We ran DFT-LDA on monolayer Ga₂Se₃ in the α-In₂Se₃ structure (at -2% biaxial strain, in a form with sixfold metals and the middle anion centred (AbCaB), on the polar form's lattice) (remark: not checked against measurements; the gap closes away from the polar form, so it's sensitive to the k-mesh) and found that its ΔE relative to the polar phase is 238.51 meV per 5-atom cell. When an ordered monolayer of the thiol C12H26S (R-SH → RS* + ½ H2, R = dodecyl) on Ta(110) (clean surface) (3.72 molecules per square nanometre, with 2 in the computational cell) is calculated with rev-vdW-DF2, the N_gauche in the tails is 0 per cell, the average number of bonds between adsorbate and surface, N_b is 4 per molecule and the mean S_ads–Ta_surf bond length is 2.59 Å. When gaseous MgCp(NH2) is calculated with PBE0-D3(BJ), the shortest Mg-C bond in the coordination sphere of the central atom is 2.309 Å, the longest magnesium-carbon distance from centre to ligand is 2.313 Å, the distance from the central Mg to the ligand N atom is 1.889 Å, the IAO charge on the central Mg is 1.70 e and the QTAIM atomic charge q(Mg) at the central atom is 1.70 e. We ran DD-r2SCAN on Au replacing Si in beta-silicon nitride (spin state with total moment 0 μB for defect charge -1 and 1 μB for defect charge -2, metastable form of the defect at charge -1) (remark: a lower electronic state was found; such values missed their lab check) and found that its emission FWHM at 0 K for electron capture in charge state -1 is 0.45 eV and its emission FWHM at 0 K for hole capture in charge state -2 is 0.44 eV. When Gd on Al's site in CuAu-ordered GaAlAs2 (P-4m2) (an ordered alloy) is calculated with r2SCAN with HSE06 band edges, the only thermodynamically stable charge state is 0.00 e. We ran r2SCAN ΔSCF on r2SCAN+rVV10 geometries on a surface Si atom (bonded to F and 3 O; 1.4 Å below the surface's top heavy atom; one of 4 alike) of α-cristobalite SiO2(101) with 4.9 F per nm² (remark: its lab check passed, but had no case like this) and found that its Si 2p3/2 BE (vs. E_vac, one-point calibration to experiment) is 110.02 eV, its Si 2p3/2 chemical shift referenced to the substrate's own Si 2p3/2 line is 0.24 eV, its Si 2p3/2 BE shift from the substrate line (initial-state part only) is -0.02 eV and its core-hole screening contribution to the Si 2p3/2 BE shift relative to the substrate signal is 0.26 eV. We ran rev-vdW-DF2 on the reaction Al(iPr-amd)* → Al* + iPr-amd* on Al-terminated θ-CuAl2(001) (iPr-amd: N,N'-diisopropylacetamidinate) (remark: this method puts whole depositions too far uphill) and found that its reaction energy with each species adsorbed separately is -0.33 eV. We ran rev-vdW-DF2 on RuO(tmm) adsorbed on Ru(10-11) (tmm: trimethylenemethane) and found that its shortest bond from adsorbate Ru to surface Ru is 2.47 Å, its shortest adsorbate-to-substrate C–Ru bond distance is 2.13 Å, its shortest adsorbate-to-substrate O–Ru bond distance is 2.04 Å, its Ru–C bond distance in the adsorbate is 2.08 Å, its maximum C–C bond distance in the adsorbate is 1.48 Å and its Ru–O bond distance in the adsorbate is 1.98 Å. When the displacement of one H₂O from aqueous [Al(H₂O)₆]³⁺ by SO₃²⁻ to form [Al(SO₃)(H₂O)₅]⁺ (ligand, in any protonation state: sulfite) is calculated with ωB97M-V/SMD//B3LYP-D4 with 12 explicit outer waters (remark: this method missed its lab check; the method's mean absolute error on like measurements is 1.8 log units), the decadic logarithm of the complexation constant at 25 °C is 8.9 and the standard Gibbs free energy change for the reaction at 25 °C is -50.7 kJ/mol. We ran harmonic transition-state theory on RPBE//rev-vdW-DF2 on cyclo[CH₂CH₂CH₂CH₂CH]* + * → cyclo[CH₂CH₂CH₂CHCH]* + H* on IrAl(110) (Al/Ir-terminated) and found that its base-10 logarithm of the forward reaction rate constant in s⁻¹ at 200 °C is 6.4, its base-10 logarithm of the forward reaction rate constant in s⁻¹ at 300 °C is 7.5, its base-10 logarithm of the forward reaction rate constant in s⁻¹ at 400 °C is 8.2 and its log10(k_rev/s⁻¹) at 300 °C, per site at unit coverages is 2.9. We ran transition-state theory on optB88-vdW//r2SCAN+rVV10 on the reaction RuO4 → RuO3* + O* at a full inhibitor layer of butanoic acid (bound by nPrCOOH → C4H7O2* + ½ H2; 6.1 per nm²), less one molecule per cell, on bare Cu(111) (1.48 nm² cell, gas at 10 Pa) (remark: not checked against measurements; from a constrained structure, not a true saddle; the adsorbed precursor is ionized, so this holds only at about one per cell; the inhibitors move aside, over an unknown barrier; the rate leaves out the wait in a deeper state, so may be far too fast; the top may be a constrained point on the way into the layer; with estimated vibrations) and found that its log10 of the net rate per site in s⁻¹ at 150 °C, for this reaction in the absence of competing ones is 4.3, its log10 of the net rate per site in s⁻¹ at 250 °C, for this reaction in the absence of competing ones is 4.2 and its log10 of the net rate per site in s⁻¹ at 350 °C, for this reaction in the absence of competing ones is 2.5. When C replacing N in wurtzite aluminum nitride (charge 0, spin 1/2, about Cs symmetry, nucleus: Al with 3 N at 1.87 to 1.92 Å and 1 C at 1.95 Å, 1.95 Å from the atom with the most spin, mean of 2 alike) is calculated with HSE06 hybrid DFT (remark: the isotropic part lacks core polarization), the smallest-magnitude principal value of the ²⁷Al hyperfine tensor is 5.08 MHz, the intermediate-magnitude principal value of the ²⁷Al hyperfine tensor is -11.3 MHz and the largest-magnitude principal component of A(²⁷Al) is -12.4 MHz. When the gas-phase dissociative electron attachment e⁻ + SiH3(NHtBu) → SiH2(NHtBu)⁻ + H is calculated with PBE0-D3(BJ)//ωB97X-D3(BJ) (remark: not checked against measurements), the thermochemical reaction threshold ΔE(0 K) is 2.62 eV. We ran r2SCAN meta-GGA on P trapped at a vacancy of Al in scandium trialuminide (Pm-3m, cubic) (4 Sc and 8 Al around the phosphorus atom) and found that its shortest phosphorus-scandium distance is 2.77 Å, its shortest phosphorus-aluminum distance is 2.94 Å and its d(P–V_Al) with the vacancy at the nearest ideal Al site is 0.00 Å. We ran r2SCAN+rVV10 on single Ru atom on free-standing ML 1H-MoS₂ with one empty S column (at its landing site) (remark: this method missed its lab check) and found that its absolute out-of-plane displacement from the sheet mid-plane is 1.94 Å. We ran r2SCAN with HSE06 band edges + a polaron self-interaction correction on C on Hf's site in HfO2 (Pca21) (in the growth that favours it most, with chemical potentials relative to the elements of -1.89 eV for C and -9.15 eV for Hf) (remark: not checked against measurements) and found that its formation energy at the VBM for charge state +1 is 1.23 eV. We ran r2SCAN+SOC on LaSn₂ (Cmmm, orthorhombic) (r2SCAN-relaxed structure, a < c < b) and found that its Sharvin conductance per unit area through the (001) plane is 0.366 ×10¹⁵ S/m², its Sharvin conductance per unit area through the (100) plane is 0.437 ×10¹⁵ S/m², its Sharvin conductance per unit area through the (010) plane is 0.267 ×10¹⁵ S/m², its Sharvin conductance per unit area through the (110) plane is 0.428 ×10¹⁵ S/m², its Sharvin conductance per unit area through the (101) plane is 0.395 ×10¹⁵ S/m² and its Sharvin conductance per unit area through the (011) plane is 0.363 ×10¹⁵ S/m². When the gas-phase dissociative ionization e⁻ + ScCl3(OMe2) → ScCl3⁺ + Me2O + 2 e⁻ is calculated with r2SCAN-D4//ωB97X-D3(BJ) (remark: not checked against measurements), the thermochemical reaction threshold ΔE(0 K) is 12.12 eV. We ran r2SCAN with HSE06 band edges + a polaron self-interaction correction on a H interstitial defect in B-tantalum pentoxide (C2/c, monoclinic) (remark: a lower state may be missing; a charge may not be stable; such peaks were too low in GaN; not checked against measurements) and found that its luminescence peak if a centre of charge 0 captures a hole radiatively is 3.53 eV. We ran scalar-relativistic r2SCAN on the Rb–Ba pair (neutral atoms, isolated) (lowest-lying electronic state obtained) and found that its highest occupied one-electron energy level at an internuclear separation of 3.75 Å is -1.99 eV and its highest occupied one-electron energy level at an internuclear separation of 4 Å is -2.33 eV. When gaseous WO(OH)⁺ (triplet, cation of: hydroxooxotungsten) is calculated with ωB97X-D3(BJ), the Hirshfeld charge on W is 1.15 e, the Hirshfeld charge of the monatomic O ligand on the W center is -0.18 e, the Hirshfeld charge on the OH ligand is 0.04 e, the integrated spin density on the W atom (Hirshfeld partitioning) is 1.94, the net Hirshfeld spin population at the lone O ligand of the central W is -0.02 and the integrated spin density on the OH ligand (Hirshfeld partitioning) is 0.08. We ran PBEsol ΔSCF on r2SCAN+rVV10 geometries on a Cl atom (bonded to Ta, and to Ru of the surface; one of 4 alike) of intact adsorbed TaCl5 on bare RuAl(110) (coverage 1.00 per nm²) (remark: not checked against measurements; at best metastable, as a reacted form is lower) and found that its Cl 2p3/2 XPS chemical shift from Cl in the 2.32 Å Cl–Ta bond of gas-phase TaCl₅ (work function of the adsorbate-free surface added) is -1.91 eV. When a native O interstitial in monoclinic gallium oxide (charge -1, spin 1/2, about Ci symmetry, nucleus: Ga with 6 O at 1.93 to 2.15 Å, 2.53 Å from the atom with the most spin, mean of 2 alike) is calculated with HSE06 hybrid DFT (remark: this charge is never the stable one), the e²qQ/h for ⁶⁹Ga is 20.3 MHz, the electric field gradient asymmetry parameter is 0.65, the spin-up minus spin-down electron count in the atom's Voronoi cell is -0.005 electrons, the s-orbital spin population in the atom's PAW sphere is -0.002 electrons, the local p-channel spin population (PAW-sphere projection) is -0.004 electrons and the d-projected spin magnetization within the atom's PAW sphere is -0.001 electrons. We ran HISS on a •O≡Hf3 center near the interface of a-HfO₂ with single-layer WS₂ (1.9 Å into the amorphous HfO2 from interface 1, Fermi level at the VBM of monolayer WS2, against H2 molecules) (remark: one site in one model; not checked against measurements) and found that its E^f (q = 0), H-passivated site as reference is 2.90 eV and its E^f (q = -1), H-passivated site as reference is 2.41 eV. We ran binary-encounter-Bethe (BEB) theory on Hartree-Fock orbitals with an ωB97M-V threshold on gaseous RhO(OH)2 (name: dihydroxooxorhodium) (remark: not checked against measurements; Hartree-Fock's electronic state may differ from DFT's) and found that its total ionization cross section at an incident electron energy of 100 eV is 9.00 Å², its total ionization cross section at an incident electron energy of 200 eV is 7.91 Å², its total ionization cross section at an incident electron energy of 500 eV is 5.05 Å² and its total ionization cross section at an incident electron energy of 1000 eV is 3.17 Å². We ran r2SCAN+rVV10 on the reaction Hf(NMe2)4 → C8H23HfN4* + H* (by C-H scission; Hf(NMe2)4 = tetrakis(dimethylamido)hafnium) at a full inhibitor layer of pyridine (bound by pyridine → C5H4N* + H*; 3.8 per nm²) on clean (001) surface of C54-type TiSi₂ (simulation cell cross-section 1.57 nm²) (remark: not checked against measurements; the slab has a lower form) and found that its apparent barrier (transition state vs. separated reactants) is 1.79 eV, its activation barrier from the adsorbed state is 2.53 eV, its ΔE_TS, inhibited minus uninhibited surface, each at its best site is 4.25 eV and its E(adsorbed products) − E(separated reactants) is 0.76 eV. When the vapor-phase elimination of atomic Cl from GaCl₃(NH₃) to give GaCl₂(NH₃) is calculated with CCSD(T)//ωB97X-D3(BJ) (remark: not checked against measurements), the dissociation energy at 0 K is 4.53 eV. When SiFI adsorbed on Si-terminated TaSi2(10-12) is calculated with rev-vdW-DF2, the q_ads (Bader) is -0.28 e, the work function shift on adsorption at 1 adsorbate per 1.53 nm² is -0.07 eV and the wavenumber of the stiffest harmonic adsorbate mode is 826 cm-1. We ran r2SCAN+rVV10 on NH₂ on mono-H-terminated Ge(100)-(2×1), both dimer atoms carrying one H each (coverage 0.78 per nm², reacted: NH3 (with H from the surface, unbound)) (remark: not checked against measurements; other products may be lower) and found that its reactive chemisorption energy, gas-phase reference (negative = exothermic) is -1.90 eV. When P21/c Hf₀.₅Zr₀.₅O₂ with 25% of the cations replaced by Ti (fully relaxed Hf₁₂Zr₁₂Ti₈O₆₄ supercell, one special quasi-random structure) is calculated with DFT-LDA (remark: not checked against measurements), the total energy relative to the ferroelectric orthorhombic phase (Pca21) is -65.1 meV per formula unit. We ran HSE06 hybrid DFT on N on Se's site beside a vacancy of Se across the layer in free-standing monolayer 2H-MoSe2 (remark: such values missed their lab check) and found that its ε(+1/0) − E_v is 0.57 eV, its donor ionization energy (+1/0) is 1.40 eV, its (+1/0) transition level referenced to vacuum is -5.15 eV, its acceptor ionization energy (0/-1) is 1.35 eV, its E_c − ε(0/-1) is 0.62 eV and its (0/-1) transition level referenced to vacuum is -4.37 eV. When the reaction Ru(tmm)(CO)3 → Ru(tmm)(CO)2* + CO* (Ru(tmm)(CO)3 = tricarbonyl(trimethylenemethane)ruthenium) at a full inhibitor layer of butyltrihydroxysilane (bound by Si(nBu)(OH)3 → SiC4H11O3* + ½ H2; 5.6 per nm²), less one molecule per cell, on pristine (100) surface of TiN (simulation cell cross-section 1.78 nm²) is calculated with rev-vdW-DF2//r2SCAN+rVV10 (remark: not checked against measurements; from a constrained structure, not a true saddle), the apparent barrier (transition state vs. separated reactants) is 6.81 eV, the activation barrier from the adsorbed state is 7.36 eV and the ΔE_TS, inhibited minus uninhibited surface, each at its best site is 7.11 eV.